Simulation summary

## Ir(111)-(2×2) with 0.25 ML of O in fcc sites, Cl atom (bonded to Sn, and to Ir of the surface; one of 2 alike) of intact adsorbed SnCl4, coverage 0.98 per nm²
RPBE ΔSCF on r²SCAN+rVV10 geometries results
remark: not checked against measurements; at best metastable, as a reacted form is lower
core-level Cl 2p3/2 binding-energy shift (relative to Cl bonded to Sn in gaseous SnCl4, after adding the adsorbate-free surface's work function): -2.95 eV

## clean β-Si₃N₄(0001) slab, Cl atom (bonded to Ta; Cl-Ta 2.22 Å) of intact adsorbed TaCl5, coverage 0.67 per nm²
PBEsol ΔSCF on r²SCAN+rVV10 geometries results
remark: not checked against measurements; the surface is metastable, as it has a lower form; partly dissociated, with a bond stretched by over 18%; less sure, as electrons probably drifted into a level that the hole pulls down
core-level Cl 2p3/2 binding-energy shift (relative to Cl bonded to Ta in gaseous TaCl5, a mean over 5 such atoms): -0.55 eV

## hydroxylated m-HfO₂(001) slab with 7.6 bridge-bonded OH per nm² of surface, Cl atom (bonded to Si, and to Hf of the surface; accepting an H bond from O; one of 2 alike) of intact adsorbed SiCl4, coverage 0.95 per nm²
r²SCAN ΔSCF on r²SCAN+rVV10 geometries results
remark: not checked against measurements
core-level Cl 2p3/2 binding-energy shift (relative to Cl bonded to Si in gaseous SiCl4): -2.78 eV
initial-state part of the Cl 2p3/2 shift (relative to Cl bonded to Si in gaseous SiCl4): -1.16 eV
final-state (screening) part of the Cl 2p3/2 shift (relative to Cl bonded to Si in gaseous SiCl4): -1.62 eV

## bare Ta(110), Cl atom (in BCl2; bonded to B) of the adsorbed product of the step BCl3 → BCl2* + Cl*, coverage 0.81 per nm²
r²SCAN ΔSCF on r²SCAN+rVV10 geometries results
remark: not checked against measurements; the product may have lower forms
core-level Cl 2p3/2 binding-energy shift (relative to Cl bonded to B in gaseous BCl3, after adding the adsorbate-free surface's work function): -2.92 eV
initial-state part of the Cl 2p3/2 shift (relative to Cl bonded to B in gaseous BCl3, after adding the adsorbate-free surface's work function): -0.22 eV
final-state (screening) part of the Cl 2p3/2 shift (relative to Cl bonded to B in gaseous BCl3, after adding the adsorbate-free surface's work function): -2.70 eV

## Si(100)-(2×1) with the dangling bond of every dimer atom saturated by one Br, Cl atom (in CH3AlCl; bonded to Al) of reacted AlMe2Cl (split into CH3AlBrCl (with Br from the slab, with no bond to the surface) and CH3 (on Si)), coverage 0.85 per nm²
HSE06 ΔSCF on r²SCAN+rVV10 geometries results
remark: not checked against measurements; other products may be lower
core-level Cl 2p3/2 binding-energy shift (relative to Cl bonded to Al in gaseous AlMe2Cl): -1.33 eV

## hydroxylated (0001) surface of α-Al₂O₃ with a bridging OH density of 15.3 nm⁻², Cl atom (in Cl3Ta; bonded to Ta) of the adsorbed product of the step O-H* + O-TaCl4* → (O)2TaCl3* + HCl (earlier: TaCl5 binds at O-H and loses Cl as HCl), coverage 0.73 per nm²
r²SCAN ΔSCF on r²SCAN+rVV10 geometries results
remark: not checked against measurements; the product may have lower forms
core-level Cl 2p3/2 binding-energy shift (relative to Cl bonded to Ta in gaseous TaCl5, a mean over 5 such atoms): -2.72 eV
initial-state part of the Cl 2p3/2 shift (relative to Cl bonded to Ta in gaseous TaCl5, a mean over 5 such atoms): -1.99 eV
final-state (screening) part of the Cl 2p3/2 shift (relative to Cl bonded to Ta in gaseous TaCl5, a mean over 5 such atoms): -0.73 eV

## α-cristobalite SiO2(101) with 4.9 single silanols per nm², Cl atom (bonded to 2 Al) of intact adsorbed [AlMe2Cl]2, coverage 0.61 per nm²
PBEsol ΔSCF on r²SCAN+rVV10 geometries results
remark: not checked against measurements; partly dissociated, with a bond stretched by over 18%
core-level Cl 2p3/2 binding-energy shift (relative to Cl bonded to 2 Al in gaseous [AlMe2Cl]2): -0.80 eV

## pristine GaN(101̄0), Cl atom (in Cl4Si2; bonded to Si; one of 2 alike) of reacted Si2Cl6 (split into Cl4Si2 (on Ga and N) and 2 × Cl (on Ga)), coverage 1.01 per nm²
PBEsol ΔSCF on r²SCAN+rVV10 geometries results
remark: not checked against measurements; other products may be lower
core-level Cl 2p3/2 binding-energy shift (relative to Cl bonded to Si in gaseous Si2Cl6): -1.41 eV

## amorphous InGaZnO4 with 6.9 OH per nm², Cl atom (in ClH2OSi; bonded to Si; accepting an H bond from O) of the adsorbed product of the step O-SiHCl2* + H2O → O-SiHCl(OH)* + HCl (earlier: SiHCl3 binds at O-H and loses Cl as HCl), coverage 0.86 per nm²
PBEsol ΔSCF on r²SCAN+rVV10 geometries results
remark: not checked against measurements; one small patch, and a learned potential made the glass; the surface is metastable, as it has a lower form; the product may have lower forms
core-level Cl 2p3/2 binding-energy shift (relative to Cl bonded to Si in gaseous SiHCl3): -2.28 eV

## O-covered Mo(110) (0.50 ML, threefold sites, 2×1), Cl atom (bonded to 3 Mo of the surface) of reacted WCl5 (split into Cl4W (on Mo and O) and Cl (on Mo)), coverage 0.89 per nm²
RPBE ΔSCF on r²SCAN+rVV10 geometries results
remark: not checked against measurements; other products may be lower
core-level Cl 2p3/2 binding-energy shift (relative to Cl bonded to H in gaseous HCl, after adding the adsorbate-free surface's work function): -3.55 eV

## pristine RuAl(110), Cl atom (bonded to Al and 2 Ru of the surface; one of 2 alike) of reacted NbCl5 (split into Cl3Nb (on Al and Ru) and 2 × Cl (on Al and Ru)), coverage 1.00 per nm²
PBEsol ΔSCF on r²SCAN+rVV10 geometries results
remark: not checked against measurements; other products may be lower
core-level Cl 2p3/2 binding-energy shift (relative to Cl bonded to Nb in gaseous NbCl5, a mean over 5 such atoms, after adding the adsorbate-free surface's work function): -2.11 eV

## hydroxylated m-ZrO₂(1̄11) slab with 4.5 bridge-bonded OH per nm² of surface, Cl atom (bonded to Si) of intact adsorbed SiCl4, coverage 0.75 per nm²
HSE06 ΔSCF on r²SCAN+rVV10 geometries results
remark: not checked against measurements; partly dissociated, with a bond stretched by over 18%; a bond of the surface opens
core-level Cl 2p3/2 binding-energy shift (relative to Cl bonded to Si in gaseous SiCl4): -3.47 eV

## uncovered (0001) face of cobalt, Cl atom (bonded to Zr, and to 2 Co of the surface; one of 2 alike) of intact adsorbed ZrCl4, coverage 1.19 per nm²
r²SCAN ΔSCF on r²SCAN+rVV10 geometries results
remark: not checked against measurements
core-level Cl 2p3/2 binding-energy shift (relative to Cl bonded to Zr in gaseous ZrCl4, after adding the adsorbate-free surface's work function): -2.03 eV
initial-state part of the Cl 2p3/2 shift (relative to Cl bonded to Zr in gaseous ZrCl4, after adding the adsorbate-free surface's work function): 0.64 eV
final-state (screening) part of the Cl 2p3/2 shift (relative to Cl bonded to Zr in gaseous ZrCl4, after adding the adsorbate-free surface's work function): -2.67 eV

## fluorinated wurtzite ZnO(101̄0) (F coverage 11.9 nm⁻²), Cl atom (bonded to 2 Zn of the surface) of reacted SiMe3Cl (split into C3H9Si (on F) and Cl (on Zn)), coverage 0.75 per nm²
PBEsol ΔSCF on r²SCAN+rVV10 geometries results
remark: not checked against measurements; the surface is metastable, as it has a lower form; other products may be lower
core-level Cl 2p3/2 binding-energy shift (relative to Cl bonded to Si in gaseous SiMe3Cl): -0.22 eV

## (SH + H)/Ge(100)-(2×1) (one pair per dimer, all SH on one side of the row), Cl atom (in Cl3Hf; bonded to Hf; Cl-Hf 2.38 Å; one of 2 alike) of the adsorbed product of the step S-H* + HfCl4 → S-HfCl3* + HCl, coverage 0.78 per nm²
PBEsol ΔSCF on r²SCAN+rVV10 geometries results
remark: not checked against measurements; the product may have lower forms
core-level Cl 2p3/2 binding-energy shift (relative to Cl bonded to Hf in gaseous HfCl4): -2.56 eV

## pristine GaAs(110), Cl atom (bonded to Ti, and to Ga of the surface; one of 2 alike) of intact adsorbed TiCl4, coverage 0.74 per nm²
PBEsol ΔSCF on r²SCAN+rVV10 geometries results
remark: not checked against measurements
core-level Cl 2p3/2 binding-energy shift (relative to Cl bonded to Ti in gaseous TiCl4): -2.32 eV

## uncovered (100) face of copper, Cl atom (bonded to Mo, and to 2 Cu of the surface) of intact adsorbed MoO2Cl2, coverage 0.99 per nm²
r²SCAN ΔSCF on r²SCAN+rVV10 geometries results
remark: not checked against measurements; at best metastable, as a reacted form is lower
core-level Cl 2p3/2 binding-energy shift (relative to Cl bonded to Mo in gaseous MoO2Cl2, after adding the adsorbate-free surface's work function): -3.55 eV
initial-state part of the Cl 2p3/2 shift (relative to Cl bonded to Mo in gaseous MoO2Cl2, after adding the adsorbate-free surface's work function): -0.71 eV
final-state (screening) part of the Cl 2p3/2 shift (relative to Cl bonded to Mo in gaseous MoO2Cl2, after adding the adsorbate-free surface's work function): -2.84 eV

## bare CoSi2(111), ending in a Si-Co-Si trilayer, Cl atom (in Cl3Nb; bonded to Nb) of reacted NbCl5 (split into Cl3Nb (on Co and Si) and 2 × Cl (on Si)), coverage 0.91 per nm²
r²SCAN ΔSCF on r²SCAN+rVV10 geometries results
remark: not checked against measurements; other products may be lower
core-level Cl 2p3/2 binding-energy shift (relative to Cl bonded to Nb in gaseous NbCl5, a mean over 5 such atoms, after adding the adsorbate-free surface's work function): -2.91 eV
initial-state part of the Cl 2p3/2 shift (relative to Cl bonded to Nb in gaseous NbCl5, a mean over 5 such atoms, after adding the adsorbate-free surface's work function): -0.89 eV
final-state (screening) part of the Cl 2p3/2 shift (relative to Cl bonded to Nb in gaseous NbCl5, a mean over 5 such atoms, after adding the adsorbate-free surface's work function): -2.02 eV

## pristine NiAl(110), Cl atom (bonded to W, and to Al of the surface; Cl-W 2.43 Å, Cl-surface Al 2.34 Å; one of 2 alike) of intact adsorbed WOCl4, coverage 1.08 per nm²
PBEsol ΔSCF on r²SCAN+rVV10 geometries results
remark: not checked against measurements; partly dissociated, with a bond stretched by over 18%
core-level Cl 2p3/2 binding-energy shift (relative to Cl bonded to W in gaseous WOCl4, after adding the adsorbate-free surface's work function): -2.20 eV

## pristine TiN(100), Cl atom (bonded to W) of intact adsorbed WOCl4, coverage 0.86 per nm²
PBEsol ΔSCF on r²SCAN+rVV10 geometries results
remark: not checked against measurements; a charge-transfer final state, so the main line may lie higher
core-level Cl 2p3/2 binding-energy shift (relative to Cl bonded to W in gaseous WOCl4, after adding the adsorbate-free surface's work function): -5.11 eV

## bare bixbyite In2O3(111), Cl atom (bonded to 2 In of the surface) of reacted TiCl4 (split into Cl3Ti (on In and O) and Cl (on In)), coverage 0.56 per nm²
HSE06 ΔSCF on r²SCAN+rVV10 geometries results
remark: not checked against measurements; other products may be lower
core-level Cl 2p3/2 binding-energy shift (relative to Cl bonded to Ti in gaseous TiCl4): -2.56 eV

## bare Rh(111), Cl atom (bonded to 3 Rh of the surface) of the adsorbed product of the step MoOCl4 → MoOCl3* + Cl*, coverage 1.01 per nm²
r²SCAN ΔSCF on r²SCAN+rVV10 geometries results
remark: not checked against measurements; the product may have lower forms
core-level Cl 2p3/2 binding-energy shift (relative to Cl bonded to Mo in gaseous MoOCl4, after adding the adsorbate-free surface's work function): -2.16 eV
initial-state part of the Cl 2p3/2 shift (relative to Cl bonded to Mo in gaseous MoOCl4, after adding the adsorbate-free surface's work function): 0.53 eV
final-state (screening) part of the Cl 2p3/2 shift (relative to Cl bonded to Mo in gaseous MoOCl4, after adding the adsorbate-free surface's work function): -2.69 eV

## bare Pt(111), Cl atom (bonded to 3 Pt of the surface) of the adsorbed product of the step SiH2Cl2 → SiH2Cl* + Cl*, coverage 0.94 per nm²
r²SCAN ΔSCF on r²SCAN+rVV10 geometries results
remark: not checked against measurements; the program warned about the relaxation's electronic state; the product may have lower forms
core-level Cl 2p3/2 binding-energy shift (relative to Cl bonded to Si in gaseous SiH2Cl2, after adding the adsorbate-free surface's work function): -2.26 eV
initial-state part of the Cl 2p3/2 shift (relative to Cl bonded to Si in gaseous SiH2Cl2, after adding the adsorbate-free surface's work function): 1.68 eV
final-state (screening) part of the Cl 2p3/2 shift (relative to Cl bonded to Si in gaseous SiH2Cl2, after adding the adsorbate-free surface's work function): -3.94 eV

## uncovered (110) face of tungsten, Cl atom (in Cl4W; bonded to W, and to 2 W of the surface) of reacted WCl6 (split into Cl4W (on W) and 2 × Cl (on W)), coverage 0.88 per nm²
PBEsol ΔSCF on r²SCAN+rVV10 geometries results
remark: not checked against measurements; other products may be lower
core-level Cl 2p3/2 binding-energy shift (relative to Cl bonded to W in gaseous WCl6, after adding the adsorbate-free surface's work function): -1.28 eV

## bare InP(110), Cl atom (bonded to Mo; Cl-Mo 2.28 Å) of intact adsorbed MoO2Cl2, coverage 0.68 per nm²
HSE06 ΔSCF on r²SCAN+rVV10 geometries results
remark: not checked against measurements; less sure, as electrons probably drifted into a level that the hole pulls down
core-level Cl 2p3/2 binding-energy shift (relative to Cl bonded to Mo in gaseous MoO2Cl2): -2.94 eV

## clean 4H-SiC (112̄0), Cl atom (in BCl2; bonded to B, and to Si of the surface) of reacted BCl3 (split into BCl2 (on C and Si) and Cl (on Si)), coverage 0.93 per nm²
HSE06 ΔSCF on r²SCAN+rVV10 geometries results
remark: not checked against measurements; other products may be lower
core-level Cl 2p3/2 binding-energy shift (relative to Cl bonded to B in gaseous BCl3): -0.59 eV